Calculated properties

| Formula | Space group | Theory | Volume [Å³ per atom] |
|---|---|---|---|
| yttrium bismuth oxide (YBiO₃) | #9 | r2SCAN | 16.4 |